r2SCAN+rVV10 gives BaAg2SnTe4 (I222) a sunlight absorbed by an opaque piece of 68 %, a daylight through a 10 nm film of 43 %, a width of hyperbolic range of 0.00 eV and a mean interband ε2 from 800 to 2500 nm of 1.1.
r2SCAN+rVV10 predicts that ZnZrCl$_{6}$ (zinc zirconium chloride) (P$\bar{3}$1c, #163) has a hole mass (in the ab plane) of 4.3 m_e and a hole mass (along c) of 15 m_e.
r2SCAN gives NaTl$_{2}$GaF$_{6}$ (sodium thallium gallium fluoride) (Fm$\bar{3}$m, #225) a theoretical least direct gap of 4.89 eV and a theoretical band gap with spin-orbit coupling of 4.66 eV.
r2SCAN gives YbPt4Hg (F-43m) an electrons per atom (filled shells, Hg 5d) of 9.9 and a band centre from the Fermi level (filled shells, Hg 5d) of -7.35 eV.
r2SCAN+rVV10 gives Ba$_{4}$RbSb$_{3}$O (I4/mcm, #140) a theoretical band gap of 1.17 eV.
r2SCAN predicts that CaNb$_{4}$Se$_{8}$ (calcium niobium selenide) (C2/m, #12) has a volume of 24.4 Å³ per atom.
r2SCAN gives intermetallic Ba$_{2}$Mg$_{6}$ZnGa (R$\bar{3}$m, #166) a states at the Fermi level of 0.36 per eV per atom.
r2SCAN gives intermetallic HfTiMnFe (F$\bar{4}$3m, #216) a mean Bader basin volume (Hf) of 15.3 Å³, a mean Bader basin volume (Ti) of 11.4 Å³, a mean Bader basin volume (Mn) of 17.9 Å³ and a mean Bader basin volume (Fe) of 18.4 Å³.
r2SCAN predicts that PbHgTi2O6 (C2/c) has a theoretical least direct gap of 2.72 eV and a theoretical band gap with spin-orbit coupling of 2.63 eV.
HSE06 predicts that Co$_{2}$TaS$_{3}$ (cobalt tantalum sulfide) (P2$_{1}$/m, #11) has a theoretical band gap of 0.31 eV.
r2SCAN+rVV10 gives C$_{14}$H$_{12}$ClIN$_{2}$O$_{4}$ (P$\bar{1}$, #2) a mean Bader charge (C) of 0.39 e, a mean Bader charge (H) of 0.07 e, a mean Bader charge (O) of -1.18 e, a mean Bader charge (N) of -0.77 e, a mean Bader charge (I) of 0.26 e and a mean Bader charge (Cl) of -0.24 e.
r2SCAN predicts that intermetallic CaVRh$_{2}$ (P4/mmm, #123) has a nearest neighbours (V–Rh) of 2.56 Å and a nearest neighbours (Ca–Ca) of 3.03 Å.